PET-OMAD-S (machine-learned potential) predicts that LiTiRhGe in F-43m has a Hill shear modulus of 62.82 GPa, a polycrystalline Young's modulus (Hill) of 164.7 GPa, a second-order elastic constant C11 of 184.7 GPa, a second-order elastic constant C12 of 125.1 GPa, a second-order elastic constant C44 of 102.9 GPa and a Voigt-Reuss-Hill Poisson ratio ν_VRH of 0.311.

HSE06 gives Au6In in R-3 a formation energy per atom of -0.03 eV per atom.

rVV10 gives C8H6N2O2Se4 in P-1 a formation energy per atom of -0.10 eV per atom.

HSE06 gives TaAu3 in Pmmn a near-Fermi-level density of states (DOS, window half-width ≈ 0.2 eV) of 0.242 states/eV per atom.

PBEsol gives ScYO3 in R-3 a lowest q = 0 optical phonon frequency ν_opt (minus sign if imaginary) of 131.8 cm^-1, an ε_∞ (isotropic average) of 4.111, a n_∞ (orientational average) of 2.028 and a n_e − n_o of -0.145.

r2SCAN gives BaCu2O2 in I4_1/amd ((001)-plane biaxial strain: +3%, cell clamped out of plane) (remark: doubtful) a shortest Ba–X distance (X in the first shell) of 2.664 Å.

LDA predicts that Sr3MoO6 in C2/m has a calculated minimum direct energy gap of 2.419 eV.

r2SCAN0 predicts that Cu2HgSiSe4 in I-42m has a calculated minimum direct energy gap of 1.897 eV.

PBEsol predicts that AuCu3Sn4 in P-3m1 (ε_[11-20] = +0.5%, uniaxial) has a cell volume per atom of 19.3 Å3/atom.

optB88-vdW predicts that BaAg2IrF8 in P2/m (biaxial ε_∥ = +4.5%, (100) plane) has a near-Fermi-level density of states (DOS, window half-width ≈ 0.4 eV) of 0.463 states/eV per atom, a spin polarization near E_F of -39.68 % and a max. atomic spin moment m_s of 0.608 μ_B.

r2SCAN gives Ca4CdPb2 in R-3m (remark: without LO-TO splitting) a highest Γ-point phonon frequency of 172 cm^-1.

HSE06 gives Lu2C2N4O in C2/c a calculated E_g of 4.89 eV.

PBEsol+DMFT predicts that TiWS2Se2 in P-3m1 (biaxial ε_∥ = -0.5%, (0001) plane) has a largest paramagnetic-state d-shell local moment at long times of 0.090 μ_B, a max. d-shell μ_inst of 1.487 μ_B and a quasiparticle mass enhancement 1/Z of 1.087.

r2SCAN+D3(BJ) gives C2H8IN in C2/m an electron effective mass of 0.81 mₑ.

r2SCAN predicts that Sr6Pt2Au in P-31m ((0001)-plane biaxial strain: +2.4%, cell clamped out of plane) has a strain energy of 8.492 meV atom⁻¹ and a mean biaxial stress (tension positive) of 1.419 GPa.

PBEsol predicts that Pb3HgTe4 in P-43m has a cell volume per atom of 43.3 Å3/atom.